r2SCAN run on Sc4TlS2 (Cmcm, #63) finished: volume = 20.6 Å³/atom
RPBE run on low-temperature Mn4Al11 (001) surface finished: oxygen adsorption energy calculated with the RPBE functional = -1.17 eV
r2SCAN run on Ba3Ti3O8 (P4/mmm, #123) finished: compression modulus = 141 GPa
r2SCAN+rVV10 run on PbPd3P16F48 (I-4m2, #119) (remark: the magnetic order is undecided) finished: net magnetic moment μ = 0.03 μB per atom
r2SCAN run on Hf5ZrN5 (C2/m, #12), dilute limit of Ni doping finished: heat of solution of nickel on the nitrogen sublattice = 1.55 eV, enthalpy of solution of Ni substituting for N at the solubility limit = 2.38 eV, volume change per Ni atom substituting for N = 11.5 Å^3
r2SCAN+rVV10 run on Ca3YTe4 (R-3m, #166) finished: net magnetic moment μ = 0.00 μB per atom
r2SCAN run on thortveitite-type scandium pyrosilicate (110) surface finished: Ead for H2O adsorption = -1.18 eV
r2SCAN+U run on Y2FeCrO6 (P21/c, #14) finished: E_f = -3.04 eV/atom